First-principles data

Compound; System; Theory; Remark; Result
Cl at the asymmetric 52.2° grain boundary (3 -4 0)/(2 -11 10) (Σ75) in bcc Mo; lowest arrangement found, 1.34 solute atoms per nm²; LAK + Landauer transport; "the same calculation in r2SCAN missed its lab check on pure metals' clean boundaries; the solute changed the boundary's structure; a lower structure may exist"; "segregation-induced change in GB specific resistance 0.056 fΩ m²; resistance–area product (RA) 1.05 fΩ m²; average electron reflection coefficient, incident from the (3 -4 0) grain 54.9 %; average electron reflection coefficient, incident from the (2 -11 10) grain 54.2 %; Landauer conductance per unit area 0.5169 ×10¹⁵ S/m²"
interstitial C at the asymmetric 64° grain boundary (8 -9 1 12)/(3 2 -5 -18) in hcp Ru; site ranked 2 of 106 from the most stable by a learned potential, 0.8 solute atoms per nm²; PBEsol + Landauer transport; the same calculation in r2SCAN missed its lab check on pure metals' clean boundaries; "segregation-induced change in GB specific resistance 0.020 fΩ m²; resistance–area product (RA) 0.712 fΩ m²; average electron reflection coefficient, incident from the (8 -9 1 12) grain 54.1 %; average electron reflection coefficient, incident from the (3 2 -5 -18) grain 55.9 %; Landauer conductance per unit area 0.7727 ×10¹⁵ S/m²"
Mn at the Σ7 (111) twist grain boundary in fcc Cu; solute in place of Cu, solute density per area 0.86 nm⁻²; r²SCAN + Landauer transport; "this method missed its lab check on pure metals' clean boundaries; the solute changed the boundary's structure; the functionals differ widely on the added resistance; what a magnetic solute adds depends strongly on the functional; may not be converged"; "segregation-induced change in GB specific resistance 0.010 fΩ m²; resistance–area product (RA) 0.114 fΩ m²; mean electron reflection probability 11.3 %; Landauer conductance per unit area 0.9907 ×10¹⁵ S/m²"
S on the Ni site at the (111) twin boundary in MnP-type NiSi; 0.88 solute atoms/nm²; r²SCAN + Landauer transport; "this method missed its lab check on pure metals' clean boundaries; may not be converged"; "segregation-induced change in GB specific resistance -0.030 fΩ m²; resistance–area product (RA) 1.52 fΩ m²; mean electron reflection probability 48.2 %; Landauer conductance per unit area 0.3171 ×10¹⁵ S/m²"
Cl substituting for Cu at the (112)[1-10] symmetric tilt grain boundary in θ-CuAl2; 1.21 solute atoms/nm²; PBEsol + Landauer transport; "the same calculation in r2SCAN missed its lab check on pure metals' clean boundaries; may include another fault beside the boundary; a lower structure may exist; may not be converged"; "segregation-induced change in GB specific resistance 0.194 fΩ m²; resistance–area product (RA) 0.710 fΩ m²; mean electron reflection probability 42.2 %; Landauer conductance per unit area 0.5944 ×10¹⁵ S/m²"
S at the Σ11 (113)[1-10] symmetric tilt grain boundary in fcc Rh; interstitial, 2.78 solute atoms per nm²; r²SCAN + Landauer transport; "this method missed its lab check on pure metals' clean boundaries; may not be converged"; "segregation-induced change in GB specific resistance 0.12 fΩ m²; resistance–area product (RA) 0.314 fΩ m²; mean electron reflection probability 42.5 %; Landauer conductance per unit area 1.356 ×10¹⁵ S/m²"
Al substituting for Ni at the Σ3 (112)[1-10] symmetric tilt grain boundary in CsCl-type NiAl; 2.49 solute atoms/nm²; PBEsol + Landauer transport; "the same calculation in r2SCAN missed its lab check on pure metals' clean boundaries; may not be converged"; "segregation-induced change in GB specific resistance 0.062 fΩ m²; resistance–area product (RA) 0.343 fΩ m²; mean electron reflection probability 26.5 %; Landauer conductance per unit area 0.7723 ×10¹⁵ S/m²"
interstitial F at the (101) twin boundary in C54 TiSi2; 1.24 solute atoms per nm², with a the shortest axis and c the longest; LAK + Landauer transport; "the same calculation in r2SCAN missed its lab check on pure metals' clean boundaries; may not be converged"; "segregation-induced change in GB specific resistance 0.128 fΩ m²; resistance–area product (RA) 1.09 fΩ m²; mean electron reflection probability 41.4 %; Landauer conductance per unit area 0.3792 ×10¹⁵ S/m²"
Al solute at the Σ9 (221)[1-10] STGB in fcc Ir; solute in place of Ir, solute density per area 1.13 nm⁻²; LAK + Landauer transport; "the same calculation in r2SCAN missed its lab check on pure metals' clean boundaries; may not be converged"; "segregation-induced change in GB specific resistance 0.088 fΩ m²; resistance–area product (RA) 0.763 fΩ m²; mean electron reflection probability 59.5 %; Landauer conductance per unit area 0.7799 ×10¹⁵ S/m²"
interstitial N at the Σ7 (321)[-111] symmetric tilt grain boundary in CsCl-type RuAl; 3.0 solute atoms/nm²; LAK + Landauer transport; "the same calculation in r2SCAN missed its lab check on pure metals' clean boundaries; may not be converged"; "segregation-induced change in GB specific resistance 0.14 fΩ m²; resistance–area product (RA) 1.32 fΩ m²; mean electron reflection probability 64.3 %; Landauer conductance per unit area 0.4866 ×10¹⁵ S/m²"
asymmetric Σ17 61.9° (1 -5 5)/(-7 -1 1) GB in fluorite-type CoSi2 with interstitial C; 107 sites prescreened with a machine-learned potential, this one at rank 35 from the most stable, 0.99 solute atoms per square nanometre; r²SCAN + Landauer transport; "this method missed its lab check on pure metals' clean boundaries; it moved off that site as it relaxed; may depend on the cell's size; may not be converged"; "segregation-induced change in GB specific resistance 0.31 fΩ m²; resistance–area product (RA) 3.28 fΩ m²; average electron reflection coefficient, incident from the (1 -5 5) grain 72.4 %; average electron reflection coefficient, incident from the (-7 -1 1) grain 72.1 %; Landauer conductance per unit area 0.2206 ×10¹⁵ S/m²"